Simulation summary

Calculations on substitutional Ni at the Σ5(210)[001] symmetric tilt grain boundary in fcc Cu (nickel at an areal density of one atom per 0.14 nm² of interface, tensile loading normal to the interface at 0 K, transverse lattice held constant, 30-site bicrystal with a minimum width of 3.6 Å and interfaces 12 Å apart, strain based on the impurity-free bicrystal's length) with DFT-r2SCAN (remark: the boundary hardly binds this guest, so it's unlikely to reach this coverage) yield a most-stretched Cu–Cu bond length at 0% strain of 2.67 angstrom and a radius of the largest empty sphere between nuclei at 0% strain of 2.0 angstrom. Calculations on Cu3Sn (#59) (D0ₐ-type (b < c < a), shear on the (010) plane in the [001] direction, all other stresses relaxed to zero) with DFT-r2SCAN yield a d(Cu–Cu) (most elongated Cu–Cu bond, shear strain γ = 0%) of 2.606 angstrom, a d(Cu–Cu) (most elongated Cu–Cu bond, shear strain γ = 1.4%) of 2.626 angstrom, a d(Cu–Cu) (most elongated Cu–Cu bond, shear strain γ = 3.5%) of 2.662 angstrom, a d(Cu–Cu) (most elongated Cu–Cu bond, shear strain γ = 7%) of 2.740 angstrom, a d(Cu–Cu) (most elongated Cu–Cu bond, shear strain γ = 8.8%) of 2.790 angstrom and a d(Cu–Cu) (most elongated Cu–Cu bond, shear strain γ = 10.5%) of 2.844 angstrom.